First-principles data

Compound & Symmetry & System & Method & Remark & Electron effective mass m* [m₀] \\
\hline
BeCuAgCl4 & I-4 & - & PBEsol & - & 0.37 \\
orthorhombic BaSrHfS$_{4}$ & Cmmm & - & PBEsol & doubtful & 0.23 \\
monoclinic GaS & C2/m & freestanding sheet, 3L & LDA & - & 0.26 \\
trigonal CaBiSbO$_{6}$ & P312 & - & HSE06 & - & 0.43 \\